Calculated properties

At the RPBE level, the SbSiU₂(100) surface (C2/m, No. 12) shows an adsorption energy of CO by RPBE of -0.54 eV.